Calculated properties

When the reaction O-H* + MoOF4 → O-MoOF3* + HF at a full inhibitor layer of bis(dimethylamino)dimethylsilane (bound by SiMe2(NMe2)2 + H* → SiC4H12N* + C2H7N; 1.8 per nm²) on OH-terminated amorphous Al2O3 (7.2 OH nm⁻²) (1.11 nm² cell, gas at 10 Pa) is calculated with transition-state theory on optB88-vdW//r²SCAN+rVV10 (remark: not checked against measurements; a higher saddle may lie on the way; one patch of a glass that a learned potential made; the slab has a lower form; with estimated vibrations), the lg(r_net / s⁻¹) per site, competing pathways excluded, T = 250 °C is 4.2, the lg(r_net / s⁻¹) per site, competing pathways excluded, T = 400 °C is 4.2 and the lg(r_net / s⁻¹) per site, competing pathways excluded, T = 550 °C is 4.1. When the reaction [C3H8N]* + HfCp(NMe2)3 → NMe2* + [C3H8N]Hf(C5H5)(NMe2)2* (HfCp(NMe2)3 = (cyclopentadienyl)tris(dimethylamido)hafnium) at a full inhibitor layer of trimethylamine (bound by NMe3 → C3H8N* + ½ H2; 3.2 per nm²), less one molecule per cell, on Ru (0001), bare (1.57 nm² cell, gas at 10 Pa) is calculated with transition-state theory on optB88-vdW//r²SCAN+rVV10 (remark: not checked against measurements; a product has no bond to the surface, and might desorb; an unconfirmed saddle; the product can fall back, so it assumes a further step that takes 1 s; with estimated vibrations), the lg(r_net / s⁻¹) per site, competing pathways excluded, T = 150 °C is -15.4, the lg(r_net / s⁻¹) per site, competing pathways excluded, T = 250 °C is -16.1 and the lg(r_net / s⁻¹) per site, competing pathways excluded, T = 350 °C is -16.8. We ran transition-state theory on optB88-vdW//r²SCAN+rVV10 on the reaction [C5H7O2]* + Ru(tmm)(CO)3 → [C5H7O2]Ru(tmm)(CO)2* + CO (Ru(tmm)(CO)3 = tricarbonyl(trimethylenemethane)ruthenium) at a full inhibitor layer of acetylacetone (enol) (bound by Hacac + NH2* → C5H7O2* + NH3; 3.4 per nm²) on amorphous Si3N4 with 4.3×10¹⁴ cm⁻² NH2 and 4.3×10¹⁴ cm⁻² NH (1.16 nm² cell, gas at 10 Pa) (remark: not checked against measurements; from a constrained structure, not a true saddle; its edge-sharing tetrahedra may be unusually reactive; one patch of a glass that a learned potential made; the slab has a lower form; with estimated vibrations) and found that its lg(r_net / s⁻¹) per site, competing pathways excluded, T = 150 °C is -15.4, its lg(r_net / s⁻¹) per site, competing pathways excluded, T = 250 °C is -12.5 and its lg(r_net / s⁻¹) per site, competing pathways excluded, T = 350 °C is -10.5. When the reaction SiMe2(nOct)(NMe2) → SiMe2(nOct)* + NMe2* (SiMe2(nOct)(NMe2) = (dimethylamino)dimethyl(octyl)silane) on W (110), bare (1.48 nm² cell, gas at 10 Pa) is calculated with transition-state theory on rev-vdW-DF2//r²SCAN+rVV10 (remark: this method missed its lab check on sticking probabilities; a lower path may exist; crowded by its periodic images; with estimated vibrations), the lg(r_net / s⁻¹) per site, competing pathways excluded, T = 150 °C is 3.9, the lg(r_net / s⁻¹) per site, competing pathways excluded, T = 250 °C is 4.2, the lg(r_net / s⁻¹) per site, competing pathways excluded, T = 350 °C is 4.1 and the lg(r_net / s⁻¹) per site, competing pathways excluded, T = 450 °C is 2.8. When the reaction O-H* + Ru(PhEt)(Et-chd) → O-Ru(Et-chd)(PhEt·H)* (Ru(PhEt)(Et-chd) = (1-ethyl-1,4-cyclohexadiene)(ethylbenzene)ruthenium) on OH-terminated amorphous HfO2 (6.7 OH nm⁻²) (1.19 nm² cell, gas at 10 Pa) is calculated with transition-state theory on rev-vdW-DF2//r²SCAN+rVV10 (remark: this method missed its lab check on sticking probabilities; a lower path may exist; crowded by its periodic images; one patch of a glass that a learned potential made; the product can fall back, so it assumes a further step that takes 1 s; with estimated vibrations), the lg(r_net / s⁻¹) per site, competing pathways excluded, T = 150 °C is -17.1, the lg(r_net / s⁻¹) per site, competing pathways excluded, T = 250 °C is -17.0, the lg(r_net / s⁻¹) per site, competing pathways excluded, T = 350 °C is -16.9 and the lg(r_net / s⁻¹) per site, competing pathways excluded, T = 450 °C is -16.8. When the reaction OH* + imidazole → N2C3H3* + H2O on OH-terminated amorphous SiO2 (4.1 OH nm⁻²) (1.45 nm² cell, gas at 10 Pa) is calculated with transition-state theory on optB88-vdW//r²SCAN+rVV10 (remark: r2SCAN+rVV10 missed its lab check on sticking probabilities; one patch of a glass that a learned potential made; the adsorbed and transition states count from slightly different forms of the surface; the reference surface relaxed to a lower form; the slab has a lower form), the lg(r_net / s⁻¹) per site, competing pathways excluded, T = 150 °C is -12.8, the lg(r_net / s⁻¹) per site, competing pathways excluded, T = 250 °C is -8.3, the lg(r_net / s⁻¹) per site, competing pathways excluded, T = 350 °C is -6.7 and the lg(r_net / s⁻¹) per site, competing pathways excluded, T = 450 °C is -5.9. When the reaction [C4H7O]* + MoCl5 → Cl* + [C4H7O]MoCl4* at a full inhibitor layer of butanal (bound by butanal → C4H7O* + ½ H2; 5.6 per nm²), less one molecule per cell, on bare TiN(100) (1.78 nm² cell, gas at 10 Pa) is calculated with transition-state theory on r²SCAN+rVV10 (remark: not checked against measurements; an upper limit; in the adsorbed product the ligand only bridges to the surface; its electronic state is in doubt; other bonds change too; the adsorbed precursor is ionized, so this holds only at about one per cell; with estimated vibrations), the lg(r_net / s⁻¹) per site, competing pathways excluded, T = 250 °C is 4.1, the lg(r_net / s⁻¹) per site, competing pathways excluded, T = 400 °C is 4.1 and the lg(r_net / s⁻¹) per site, competing pathways excluded, T = 550 °C is 4.0. We ran transition-state theory on rev-vdW-DF2//r²SCAN+rVV10 on the reaction [C4H9S]* + MoCl5 → Cl* + [C4H9S]MoCl4 at a full inhibitor layer of butanethiol (bound by BuSH + OH* → C4H9S* + H2O; 2.7 per nm²) on OH-terminated amorphous TiO2 (4.1 OH nm⁻²) (1.46 nm² cell, gas at 10 Pa) (remark: not checked against measurements; from a constrained structure, not a true saddle; one patch of a glass that a learned potential made; the adsorbed product is only the whole precursor, with a bridging ligand; the products lie above the transition state; the separated products may be too high; with estimated vibrations) and found that its lg(r_net / s⁻¹) per site, competing pathways excluded, T = 250 °C is 4.1, its lg(r_net / s⁻¹) per site, competing pathways excluded, T = 400 °C is 4.1 and its lg(r_net / s⁻¹) per site, competing pathways excluded, T = 550 °C is 4.0.